Hf$_3$MnPd$_{12}$ (P4/mmm, no. 123), [001]–[110] shear strain: +4.5% / GGA-PBEsol (remark: doubtful: the result may have an error that comes from the set-up or the analysis) / largest spin moment on one atom 4.000 μB